perovskite (SrTiO3)_4 containing 1 substitutional Hf at Ti positions ((001) film at +3% biaxial strain, space group P2) was studied in DD-PBE0 on r²SCAN+rVV10 geometries (remark: not checked against measurements; for one orientation of the dopants), where its computed energy band gap equals 4.41 eV.

(Sr, Mo) co-doped monoclinic ZrO2 (P21/c) with 3.12% Sr and 3.12% Mo on the cation sites (stress-free, one quasi-random Zr30SrMoO64 cell) was studied in HSE06 (remark: not checked against measurements), where its computed energy band gap (counting any defect levels) equals 3.19 eV.

Sc-doped wurtzite AlN with Sc on 33.3% of cation sites ((0001) film at 0% biaxial strain, one quasi-random Al32Sc16N48 cell, uniform polarization reversal through the layered hexagonal structure) was studied in HSE06 on r²SCAN+rVV10 geometries, where its computed energy band gap (at the transition state) equals 2.49 eV.

Within HSE06 on r²SCAN+rVV10 geometries, Sc-doped wurtzite GaN with Sc on 16.7% of cation sites ((0001) film at -3% biaxial strain, one quasi-random Ga40Sc8N48 cell) (remark: this method missed its lab check) is found to have a computed energy band gap (counting any defect levels) of 3.73 eV.

perovskite-phase CaTiO3 with La occupying 4 of the Ca sites and Al occupying 4 of the Ti sites in 8 formula units (one quasi-random cell, stress-free, space group P1) was studied in DD-PBE0 on r²SCAN+rVV10 geometries (remark: not checked against measurements), where its computed energy band gap equals 4.19 eV.

Within DD-PBE0 on r²SCAN+rVV10 geometries, Be-doped rock-salt MgO (1 Be replacing Mg in 16 formula units) ((111) film clamped to the lattice of VN, space group Cm) (remark: not checked against measurements) is found to have a computed energy band gap of 8.18 eV.

Within HSE06 on r²SCAN+rVV10 geometries, perovskite (CaTiO3)_8 containing 3 substitutional Sn at Ti positions (one quasi-random cell, stress-free, space group P1) (remark: not checked against measurements) is found to have a computed energy band gap of 4.16 eV.

polar orthorhombic (Pca21) ZrO2 with Y on 3.12% of the cation sites, Sc on 3.12% of the cation sites and compensating vacancies on 1.56% of the O sites (stress-free, one quasi-random Zr30YScO63 cell) was studied in PBEsol (remark: not checked against measurements), where its computed energy band gap (counting any defect levels) equals 3.42 eV.

the tetragonal P42/nmc phase of Hf0.5Zr0.5O2 with Y (12.5% of cation sites) and Ce (6.25% of cation sites), charge-balanced by vacancies on 3.12% of the O sublattice (stress-free, one quasi-random Hf13Zr13Y4Ce2O62 cell) was studied in LDA (remark: not checked against measurements; the tetragonal cell is distorted, and is tetragonal only on average; nearer to cubic than to tetragonal), where its computed energy band gap (counting any defect levels) equals 1.95 eV.

Within HSE06, wurtzite Al0.83Sc0.17N with La on 2.08% of the cation sites (stress-free, one quasi-random Al39Sc8LaN48 cell) (remark: this method missed its lab check) is found to have a computed energy band gap (counting any defect levels) of 4.68 eV.

Pca2₁ ZrO2 with 12.5% Dy on cation sites, compensated by vacancies on 3.12% of O sites (stress-free, one quasi-random Zr28Dy4O62 cell) was studied in HSE06 (remark: not checked against measurements; a more distorted form of the stress-free polar phase is lower; 4f levels left out), where its computed energy band gap (counting any defect levels) equals 5.07 eV.

Cr-doped wurtzite AlN with Cr on 8.33% of cation sites (stress-free, one quasi-random Al44Cr4N48 cell, lowest unconstrained path found for polarization reversal in 48 formula units) was studied in HSE06 on r²SCAN+rVV10 geometries, where its computed energy band gap (at the transition state) equals 1.97 eV.

zinc blende GaN with Mg on 4.17% of the cation sites and Si on 4.17% of the cation sites (stress-free, one quasi-random Ga44Mg2Si2N48 cell) was studied in HSE06 on r²SCAN+rVV10 geometries (remark: this method missed its lab check), where its computed energy band gap (counting any defect levels) equals 2.88 eV.

Within HSE06 on r²SCAN+rVV10 geometries, magnesium- and silicon-codoped wurtzite AlN, with 25% and 25% of cation sites occupied, respectively (stress-free, one quasi-random Al24Mg12Si12N48 cell, uniform polarization reversal through the layered hexagonal structure) is found to have a computed energy band gap (at the transition state) of 3.42 eV.

Within HSE06 on r²SCAN+rVV10 geometries, antipolar orthorhombic (Pbca) ZrO2 with Si on 6.25% of the cation sites (clamped to the polar phase's (111) plane at 0% biaxial strain, in its own lowest orientation, one quasi-random Zr30Si2O64 cell) (remark: not checked against measurements) is found to have a computed energy band gap (counting any defect levels) of 5.10 eV.

Within LDA, tetragonal (P42/nmc) Hf0.75Zr0.25O2 with Al on 12.5% of the cation sites and compensating vacancies on 3.12% of the O sites (stress-free, one quasi-random Hf21Zr7Al4O62 cell) (remark: not checked against measurements; the tetragonal cell is distorted, and is tetragonal only on average) is found to have a computed energy band gap (counting any defect levels) of 3.88 eV.